Si(100)-(2×1), with one H on each dimer atom, etch step (*Si)2(*SiH)CF + HF(g) → (*Si)2CHF + *SiHF (HF breaking the C-Si dimer bond; C in place of the reacting Si atom), 1.18 nm² cell; HSE06-D3(BJ)//r2SCAN+rVV10 (remark: r2SCAN+rVV10 missed its lab check on barriers); E_act (adsorbed reactants → TS) 1.82 eV
hydroxylated rutile SnO2(110), with 4.7 terminal OH and 4.7 bridging OH per nm², reaction O-Sn(OMe)3* + H2O → O-Sn(OH)(OMe)2* + MeOH (co-reactant's ligand exchange; following O-H* + Sn(OMe)4 → O-Sn(OMe)3* + MeOH; the grafted Sn is bonded to one O and one OH of the surface), cell area 1.29 nm²; HSE06-D3(BJ)//r2SCAN+rVV10 (remark: r2SCAN+rVV10 missed its lab check on barriers; a barrierless path may exist; a lower path may exist; sensitive to the slab's thickness; the starting surface has a lower form); E_act (adsorbed reactants → TS) 0.49 eV; ΔE‡ relative to separated reactants -0.27 eV; reverse barrier from the adsorbed products 0.20 eV; overall activation energy (maximum energy increase from any state to any later state, including desorption) 0.81 eV
hydroxylated monoclinic HfO₂(-111) surface bearing 2.3 terminal OH and 2.3 bridging OH per nm², reaction O-TaCl4* + H2O → O-TaCl3(OH)* + HCl (co-reactant's ligand exchange; following O-H* + TaCl5 → O-TaCl4* + HCl; the grafted Ta is bonded to two O of the surface), cell area 1.31 nm²; rev-vdW-DF2//r2SCAN+rVV10 (remark: r2SCAN+rVV10 missed its lab check on barriers; a higher saddle may lie on the way; the barrier may be largely the molecule's release from another site; the products lie above the transition state; the reference surface relaxed to a lower form; the saddle covers only part of the step; the surface rearranged as it relaxed); E_act (adsorbed reactants → TS) 1.10 eV; ΔE‡ relative to separated reactants -0.23 eV; overall activation energy (maximum energy increase from any state to any later state, including desorption) 1.46 eV
low-cristobalite SiO₂(101) with 4.9 single silanol groups per square nanometre, reaction O-ZnCl* + H → O-Zn* + HCl (ligand's removal by a hydrogen atom; following O-H* + ZnCl2 → O-ZnCl* + HCl; the grafted Zn is bonded to one O and one OH of the surface), 1.63 nm² supercell; RPBE//r2SCAN+rVV10 (remark: not checked against measurements); barrier height referenced to the adsorbed state 0.24 eV; apparent activation energy (TS relative to the separated reactants) 0.26 eV; reverse barrier from the adsorbed products 0.61 eV; overall activation energy, largest rise from any state to a later one, with desorption included 0.26 eV
hydrogen-terminated Ge(001)-2×1 surface, reaction Si3H8(g) + H* → Si2H5* + SiH4(g) (exchange with a surface group; the molecule's Si atom gives one of its own H atoms to the leaving group, and takes the surface's) at a surface Ge atom, 2.56 nm² supercell; ωB97M-V//r2SCAN+rVV10 (remark: not checked against measurements); barrier height referenced to the adsorbed state 1.94 eV; apparent activation energy (TS relative to the separated reactants) 1.32 eV; reverse barrier from the adsorbed products 2.18 eV; overall activation energy, largest rise from any state to a later one, with desorption included 1.94 eV
5-fold site of α-AlF₃(01-12), ligand transfer F* + Si(CH3)3(NMe2) → NMe2* + SiF(CH3)3, which hands NMe2 to a top Al atom (originally bonded to 5 F), 1.92 nm² supercell; HSE06-D3(BJ)//r2SCAN+rVV10 (remark: r2SCAN+rVV10 missed its lab check on barriers); E(TS) − E(adsorbed state) 1.49 eV; energy of the transition state relative to the isolated reactants 0.15 eV; reverse barrier from the adsorbed products 0.64 eV
Zn₂SiO₄ (amorphous), reaction Si-O + H2 → Si-H + H-O of one molecule with one Si-O bond, single site picked for low TS energy, d(Si–O) = 1.6 Å, attacked Si coordination 4 O, leaving O coordination 1 Si + 1 Zn, ∠Si–O–Zn = 109°; rev-vdW-DF2 on r2SCAN+rVV10 geometries (remark: barely checked against measurements; a learned potential made the glass; probably about 0.2 eV too low, to judge by coupled cluster on molecules; the search is unsure in glasses with a metal; reducing the cations instead may be far more favourable; the highest of 2 saddles; includes the molecule's move from another atom, where it may react more easily; a higher saddle may lie on the way); transition-state energy above the molecule's lowest state beside the bond 0.95 eV
GaAs(110), with one OH on each top Ga and one H on each top As, reaction O-H* + TiCl4 → O-TiCl3* + HCl (first ligand exchange), 1.35 nm² cell; rev-vdW-DF2//r2SCAN+rVV10 (remark: r2SCAN+rVV10 missed its lab check on barriers; a lower path may exist); barrier height referenced to the adsorbed state 0.56 eV; apparent activation energy (TS relative to the separated reactants) -0.40 eV; reverse barrier from the adsorbed products 0.48 eV; overall activation energy, largest rise from any state to a later one, with desorption included 0.56 eV
bare (001) surface of monoclinic WO₃, reaction AlMe3 → AlMe2* + Me* (dissociative adsorption), 1.08 nm² supercell; r2SCAN+rVV10 (remark: this method missed its lab check on barriers; charge probably enters the slab's conduction band, so it's sensitive to the k-mesh and method); barrier height referenced to the adsorbed state 0.62 eV; overall barrier height, largest energy difference between any state and a later, higher one 0.62 eV
bare ZnS(110) of the F4̄3m zinc-blende polymorph, etch step *ZnF + HF(g) → *ZnF-F + H (on 1 S) (HF splitting its H-F bond; once the site has reacted with 1 HF), 1.22 nm² supercell; ωB97M-V//r2SCAN+rVV10 (remark: not checked against measurements; a barrierless path may exist; a higher saddle may lie on the way; the saddle covers only a later part of the step); E(TS) − E(adsorbed state) 1.12 eV; energy of the transition state relative to the isolated reactants -0.08 eV; maximum energy climb along the reaction path, from any state to a later one 1.12 eV
amorphous InGaZnO₄ surface with 6.9 OH groups per square nanometer, reaction O-SiMe2(NMe2)* + H2O → O-SiMe2(OH)* + HNMe2 (co-reactant's ligand exchange; following O-H* + SiMe2(NMe2)2 → O-SiMe2(NMe2)* + HNMe2; the grafted Si is bonded to one O of the surface), cell area 1.16 nm²; r2SCAN+rVV10 (remark: this method missed its lab check on barriers; a higher saddle may lie on the way; one patch of a glass that a learned potential made); activation barrier from an intermediate 0.96 eV; ΔE‡ relative to separated reactants 0.11 eV; reverse barrier from an intermediate 0.17 eV
(0001) surface of β-Si₃N₄ covered by 6.0 NH₂ and 6.0 NH per nm², reaction N-H* + Co(iPr-amd)2 → N-Co(iPr-amd)* + HiPr-amd (first ligand exchange; iPr-amd = N,N'-diisopropylacetamidinato), 1.50 nm² supercell; r2SCAN+rVV10 (remark: this method missed its lab check on barriers; a higher saddle may lie on the way); barrier height referenced to the adsorbed state 0.53 eV; reverse barrier from the adsorbed products 0.12 eV; overall activation energy, largest rise from any state to a later one, with desorption included 1.42 eV
LiF(100) surface, ligand transfer F* + Si(CH3)4 → CH3* + SiF(CH3)3, which hands CH3 to a top Li atom (originally bonded to 5 F), 1.18 nm² supercell; ωB97M-V//r2SCAN+rVV10 (remark: r2SCAN+rVV10 missed its lab check on barriers; a lower path may exist); E(TS) − E(adsorbed state) 2.93 eV; energy of the transition state relative to the isolated reactants 2.62 eV; reverse barrier from the adsorbed products 0.01 eV
(100) crystal plane of beta-phase ZrF₄, as a surface, ligand transfer F* + TiCl4 → Cl* + TiFCl3, which hands Cl to a top Zr atom (originally bonded to 6 F; already with 2 Cl in place of as many F), 1.54 nm² supercell; rev-vdW-DF2//r2SCAN+rVV10 (remark: r2SCAN+rVV10 missed its lab check on barriers; a higher saddle may lie on the way; other bonds change too; the barrier may be largely the molecule's release from another site; the saddle may be that of another motion); E(TS) − E(adsorbed state) 0.39 eV; energy of the transition state relative to the isolated reactants -0.10 eV; reverse barrier from an intermediate 0.55 eV; overall energy barrier, desorption included (largest energy rise from any state to any later state) 0.86 eV
amorphous MgSiO3, reaction Si-O + H2 → Si-H + H-O of one molecule with one Si-O bond, at one 1.62 Å bond picked for a low product, with the attacked Si bonded to 4 O, and the leaving O to 1 Si and 2 Mg at angles of 91° and 170° to the bond; rev-vdW-DF2 on r2SCAN+rVV10 geometries (remark: barely checked against measurements; a learned potential made the glass; other bonds change too; probably about 0.2 eV too low, to judge by coupled cluster on molecules; the search is unsure in glasses with a metal; includes the molecule's move from another atom, where it may react more easily); transition-state energy above the molecule's lowest state beside the bond 1.82 eV
Y₂Si₂O₇ (amorphous), reaction Si-O + HF → Si-F + H-O of one molecule with one Si-O bond, average of 2 typical bonds; r2SCAN+rVV10 (remark: barely checked against measurements; a learned potential made the glass; probably about 0.2 eV too low, to judge by coupled cluster on molecules; the search is unsure in glasses with a metal; many such bonds gave no path; at some sites a higher saddle may lie on the way; at some sites it includes the molecule's move from another atom, where it may react more easily; at some sites the H passes by way of another atom); transition-state energy above the molecule's lowest state beside the bond 1.31 eV